Calculated properties

Crystal & Case & Method & Remark & Result \\
\hline
conversion of adsorbed OCHCH$_{2}$CO and adsorbed oxygen into adsorbed OCCH$_{2}$CO and adsorbed OH on Ir(100) & - & harmonic transition-state theory on optB88-vdW//rev-vdW-DF2 & the same calculation in rev-vdW-DF2 missed its lab check on barriers & common logarithm of the rate constant of the forward reaction in s⁻¹ per site, at 200 °C and unit coverages 6.4; common logarithm of the rate constant of the forward reaction in s⁻¹ per site, at 300 °C and unit coverages 7.4; common logarithm of the rate constant of the forward reaction in s⁻¹ per site, at 400 °C and unit coverages 8.2; 300 °C reverse rate constant per site at unit coverages, log10(k/s⁻¹) 2.7 \\
silicon loss from adsorbed SiCH2CHCH2 (SiCH2CHCH2* → CH2CHCH2* + Si*) on the Co/Si-terminated CoSi2(110) slab & - & harmonic transition-state theory on RPBE//rev-vdW-DF2 & - & log10 of the forward rate constant in s⁻¹ at 200 °C 1.7; log10 of the forward rate constant in s⁻¹ at 300 °C 3.6; log10 of the forward rate constant in s⁻¹ at 400 °C 4.9; 300 °C reverse rate constant per site at unit coverages, log10(k/s⁻¹) 6.5 \\
elementary step CH$_{3}$OH* → CH$_{3}$* + OH* on the Rh(211) surface precovered by acetylacetonate (1.7 per nm²) & 1.78 nm² cell, acac: acetylacetonate & harmonic transition-state theory on rev-vdW-DF2 & this method missed its lab check on clean surfaces' barriers & log10 of the forward rate constant in s⁻¹ at 200 °C -3.4; log10 of the forward rate constant in s⁻¹ at 300 °C -0.5; log10 of the forward rate constant in s⁻¹ at 400 °C 1.5; 300 °C reverse rate constant per site at unit coverages, log10(k/s⁻¹) -7.0; log₁₀ of the reaction probability per gas-surface collision at 300 °C, without blocking by the layer -8.3 \\
reaction Ru(C2H5)Cp(CO)2* → Ru(C2H5)Cp(CO)* + CO* on Ru(10-15) precovered with 11.8 H per nm² & lateral cell area: 1.69 nm² & harmonic transition-state theory on RPBE//rev-vdW-DF2 & the saddle has no imaginary mode on a rigid slab; may be too fast, as any rise to the separated fragments isn't counted; the reactant is unbound in this method, so this means little & log10 of the forward rate constant in s⁻¹ at 200 °C 10.4; log10 of the forward rate constant in s⁻¹ at 300 °C 10.8; log10 of the forward rate constant in s⁻¹ at 400 °C 11.1 \\
reaction Ti(CH3CH(CH3)O)4* → Ti(CH3CH(CH3)O)3(CH3C(CH3)O)* + H* on Si-terminated C54-TiSi2(111) & - & harmonic transition-state theory on r2SCAN+rVV10//rev-vdW-DF2 & the same calculation in rev-vdW-DF2 missed its lab check on barriers; DFT didn't follow the whole path & log10 of the forward rate constant in s⁻¹ at 200 °C 1.2; log10 of the forward rate constant in s⁻¹ at 300 °C 3.1; log10 of the forward rate constant in s⁻¹ at 400 °C 4.5 \\
the reaction Zr(CH3)2Cp2* → Zr(CH3)Cp2* + CH3* on Si-terminated ZrSi2(021) (axes c < a < b) & - & harmonic transition-state theory on RPBE//rev-vdW-DF2 & the saddle is mainly another motion than the bond's breaking & log10 of the forward rate constant in s⁻¹ at 200 °C 6.4; log10 of the forward rate constant in s⁻¹ at 300 °C 7.5; log10 of the forward rate constant in s⁻¹ at 400 °C 8.3; 300 °C reverse rate constant per site at unit coverages, log10(k/s⁻¹) 3.2; reactive sticking coefficient at 300 °C (log10) -12.4 \\
reaction MoO2(acac)2* + H* → MoO2(acac)* + Hacac* on Mo(111) & Hacac: acetylacetone (enol), acac: acetylacetonate & harmonic transition-state theory on rev-vdW-DF2 & this method missed its lab check on barriers; probably too high; only an estimate, as no saddle converged & common logarithm of the rate constant of the forward reaction in s⁻¹ per site, at 200 °C and unit coverages 4.2; common logarithm of the rate constant of the forward reaction in s⁻¹ per site, at 300 °C and unit coverages 6.1; common logarithm of the rate constant of the forward reaction in s⁻¹ per site, at 400 °C and unit coverages 7.5; 300 °C reverse rate constant per site at unit coverages, log10(k/s⁻¹) 6.1 \\
surface decomposition of HN(CH$_{3}$)$_{2}$* to N(CH$_{3}$)$_{2}$* + H* on the Al termination of Ni$_{2}$Al$_{3}$(10$\bar{1}$1) & - & harmonic transition-state theory on rev-vdW-DF2 & this method missed its lab check on barriers & log10 of the forward rate constant in s⁻¹ at 200 °C 7.3; log10 of the forward rate constant in s⁻¹ at 300 °C 8.4; log10 of the forward rate constant in s⁻¹ at 400 °C 9.2; 300 °C reverse rate constant per site at unit coverages, log10(k/s⁻¹) 1.7; reactive sticking coefficient at 300 °C (log10) 0.0 \\
the reaction Ni(dmap)2* → Ni(dmap)* + dmap* on Ni/Si-terminated NiSi(111) & dmap: 1-dimethylamino-2-propoxide & harmonic transition-state theory on RPBE//rev-vdW-DF2 & - & log10 of the forward rate constant in s⁻¹ at 200 °C 10.7; log10 of the forward rate constant in s⁻¹ at 300 °C 11.0; log10 of the forward rate constant in s⁻¹ at 400 °C 11.2; 300 °C reverse rate constant per site at unit coverages, log10(k/s⁻¹) 3.8; reactive sticking coefficient at 300 °C (log10) 0.0 \\
elementary step NbBr$_{5}$* → NbBr$_{4}$* + Br* on NbSi$_{2}$(10$\bar{1}$2) (Si termination) with CH$_{3}$ pre-adsorbed at 6.5 per nm² & lateral cell area: 1.53 nm² & harmonic transition-state theory on optB88-vdW//rev-vdW-DF2 & the same calculation in rev-vdW-DF2 missed its lab check on clean surfaces' barriers; the surface itself rearranges; includes a transfer of charge that depends on the cell, and is probably overstated; it may split as it lands; the barrier may be far too high, as the path may not begin at the reactant's lowest pose; the layer rearranges into a higher form than its reference, and a lower one may exist; may include a further rebuilding of the surface; only an estimate, as no saddle converged; may be too fast, as any rise to the separated fragments isn't counted & log10 of the forward rate constant in s⁻¹ at 200 °C -2.4; log10 of the forward rate constant in s⁻¹ at 300 °C -0.2; log10 of the forward rate constant in s⁻¹ at 400 °C 1.3 \\
H loss from adsorbed CoH(PF$_{3}$)$_{4}$ to give Co(PF$_{3}$)$_{4}$* and H* on the Co/Si termination of CoSi(100) after preadsorption of 6.4 Cl atoms nm⁻² & lateral cell area: 1.56 nm² & harmonic transition-state theory on optB88-vdW//rev-vdW-DF2 & the same calculation in rev-vdW-DF2 missed its lab check on clean surfaces' barriers; may be too fast, as any rise to the separated fragments isn't counted & log10 of the forward rate constant in s⁻¹ at 200 °C 0.6; log10 of the forward rate constant in s⁻¹ at 300 °C 2.5; log10 of the forward rate constant in s⁻¹ at 400 °C 3.8; log₁₀ of the reaction probability per gas-surface collision at 300 °C, without blocking by the layer -9.3 \\
the reaction SiH3Cl* → SiH2Cl* + H* on Si-terminated tetragonal MoSi2(112) precovered with 8.1 Cl per nm² & 1.24 nm² cell & harmonic transition-state theory on optB88-vdW//rev-vdW-DF2 & the same calculation in rev-vdW-DF2 missed its lab check on clean surfaces' barriers; the surface itself rearranges; the layer has a lower arrangement that the search missed; the layer rearranges into a higher form than its reference, and a lower one may exist; may include a further rebuilding of the surface & log10 of the forward rate constant in s⁻¹ at 200 °C -6.4; log10 of the forward rate constant in s⁻¹ at 300 °C -3.2; log10 of the forward rate constant in s⁻¹ at 400 °C -0.9 \\
the reaction Al(N(CH3)2)2(EtCp)* → Al(N(CH3)2)(EtCp)* + N(CH3)2* on Al-terminated NiAl(100) & - & harmonic transition-state theory on rev-vdW-DF2 & this method missed its lab check on barriers; an adsorbate's ring lies on the surface, and has nearly left its metal & log10 of the forward rate constant in s⁻¹ at 200 °C 4.8; log10 of the forward rate constant in s⁻¹ at 300 °C 6.3; log10 of the forward rate constant in s⁻¹ at 400 °C 7.4; 300 °C reverse rate constant per site at unit coverages, log10(k/s⁻¹) 3.4 \\
ZrCpCl3* + AlH$_{2}$* → ZrCpCl2* + AlH$_{2}$Cl* over the Al-terminated D0₂₃-ZrAl$_{3}$(110) slab & - & harmonic transition-state theory on rev-vdW-DF2 & this method missed its lab check on barriers; the barrier may be too low, as DFT didn't follow the whole path & common logarithm of the rate constant of the forward reaction in s⁻¹ per site, at 200 °C and unit coverages 9.1; common logarithm of the rate constant of the forward reaction in s⁻¹ per site, at 300 °C and unit coverages 9.7; common logarithm of the rate constant of the forward reaction in s⁻¹ per site, at 400 °C and unit coverages 10.1; 300 °C reverse rate constant per site at unit coverages, log10(k/s⁻¹) 4.2 \\